Simulation summary

- GaN(0001) with 0.75 ML OH and 0.25 ML H2O together capping every top Ga atom, C atom (in C5H16NSi, which has no bond to the surface; bonded to 3 H and N; one of 2 alike) of reacted SiMe3(NMe2) (turned into C5H16NSi (with H from the slab, with no bond to the surface)), surface coverage 0.95 nm⁻²: PBEsol ΔSCF on r²SCAN+rVV10 geometries (remark: its lab check passed, but had no case like this; the slab has an unscreened polarization field; the surface is metastable, as it has a lower form; the slab's own field lowers the top's lines by roughly 0.2 eV against the substrate's; other products may be lower) core-level C 1s binding energy (from the vacuum level of the adsorbate-free surface, calibrated to one measured line) 291.51 eV
- H3PO4-induced splitting of Hf(OH)3-OHf(OH)3 (HfO2 model cluster) at its Hf–O bond under aqueous conditions, 2 addl. explicit H2O, 1 M etchant, alt. path (not lowest found), ligand association at the metal first: ωB97M-V/C-PCM//B3LYP-D4 (remark: this method missed its lab check; the metal has fewer neighbors than in many solids, so may react far more easily than its film; the metal may hold too few waters; ωB97M-V's barriers on metals are below measured ones; forms with a further bridge, which can be much lower, were left out) Gibbs energy barrier at 25 °C (largest rise from the reactants or any minimum reached first) 56.0 kJ/mol
- bare θ-TaN(0001), ending in Ta, ordered monolayer of the carboxylic acid C7H6O2 (R-COOH → RCOO* + ½ H2, R = phenyl): rev-vdW-DF2 (remark: not checked against measurements; the uncoated surface has a lower, rebuilt form; a small difference, which magnifies errors; at one density or more, a carboxylate has bent over, and binds through its carbon too; at one density or more, a packing with broken molecules is lower, so the layer may not last; at one density or more, a ring has leant over, and binds through its carbons) reaction energy per added molecule (on going from 3.84 to 4.48 per nm², negative if favourable) -2.0 eV
- α-cristobalite SiO2(101) slab bearing 4.9 single silanols (≡Si-OH) per square nanometer of surface, band of the O-H stretch of weakly hydrogen-bonded OH bonded to Si (the lower in wavenumber of 2 such; one mode per cell) at the reacting site after the step O-H* + MoCl5 → O-MoCl4* + HCl, cell covering 1.6 square nanometres: rev-vdW-DF2 (remark: not checked against measurements; the product may have lower forms) infrared intensity (per cell, field normal to the surface) 160 km/mol
- aqueous conversion of [Ru(C3H3O4)(H2O)4]⁺ (octahedral, singlet, ligand bound by 2 carboxyl O, protonated at carboxyl O) to [Ru(C3H3O4)(H2O)5]⁺ (octahedral, singlet, ligand bound by 1 carboxyl O, protonated at carboxyl O), balanced by liquid water; ligand, in any protonation state: malonate: ωB97M-V/SMD//B3LYP-D4 with no outer waters (remark: not checked against measurements) standard Gibbs energy change at 25 °C 5.1 kJ/mol
- the reaction RhCl(CO)2* → Rh(CO)2* + Cl* on Si-terminated MnP-type RhSi(011) (axes b < a < c) precovered with 7.6 Cl per nm², 1.58 nm² cell: r²SCAN+rVV10//rev-vdW-DF2 (remark: the same calculation in rev-vdW-DF2 missed its lab check on clean surfaces' barriers; the layer rearranges into a higher form than its reference, and a lower one may exist; any barrier to entering the layer is left out) energy of the transition state relative to the gas-phase reactant -2.19 eV
- amorphous Ga-Zn-O with Ga:Zn = 1:1, O atom (bonded to 2 Ga and 1 Zn; 3.78 Å from the defect) at interstitial H (charge +1; as a hydroxyl; nearest metals Zn at 2.3 Å, Zn at 2.4 Å, Zn at 2.4 Å, Zn at 2.6 Å and Ga at 3.6 Å): HSE06 on r²SCAN geometries (remark: such values missed their lab check; a learned potential made the glass) quadrupole coupling C_Q of ¹⁷O -5.79 MHz
- V_N with F added near the fully strained Al0.25Ga0.75N/GaN(0001) interface, 1.0 Å into the Al0.25Ga0.75N from interface 1, the Ga face, (0001), of GaN against Al0.25Ga0.75N: HSE06 (remark: one site in one model; not checked against measurements) binding energy (positive if bound) relative to interstitial F 4.5 Å into the Al0.25Ga0.75N (Fermi level at the VBM of GaN) 6.80 eV, binding energy (positive if bound) relative to interstitial F 4.5 Å into the Al0.25Ga0.75N (Fermi level at mid-gap of GaN) 4.53 eV, binding energy (positive if bound) relative to interstitial F 4.5 Å into the Al0.25Ga0.75N (Fermi level at the CBM of GaN) 2.17 eV